Calculated properties

We ran rev-vdW-DF2 on Ni(Me-amd)2 adsorbed on Ni/Si-terminated NiSi(111) precovered with 5.2 Cl per nm² (1.54 nm² cell, Me-amd: N,N'-dimethylacetamidinate) (remark: the layer rearranges into a higher form than its reference, and a lower one may exist; the search may have missed a lower arrangement of the layer) and found that its shortest interfacial Ni–Si bond, adsorbate Ni to surface Si is 2.14 Å, its d$_{min}$(Ni_ads-Ni_surf) is 2.56 Å, its shortest interfacial N–Si bond, adsorbate N to surface Si is 1.84 Å, its shortest interfacial N–Ni bond, adsorbate N to surface Ni is 2.00 Å, its maximum Ni–N bond distance in the adsorbate is 2.19 Å and its maximum C–N bond distance in the adsorbate is 1.47 Å.

When Ni(CH2CHCH2)Cp adsorbed on Ni-terminated δ-Ni2Si(100) (axes b < a < c) precovered with 13.4 Si per nm² (lateral cell area: 1.05 nm²) is calculated with rev-vdW-DF2, the shortest interfacial Ni–Si bond, adsorbate Ni to surface Si is 2.24 Å, the shortest interfacial C–Si bond, adsorbate C to surface Si is 1.94 Å, the maximum Ni–C bond distance in the adsorbate is 2.21 Å and the longest intra-adsorbate C-C bond length is 1.50 Å.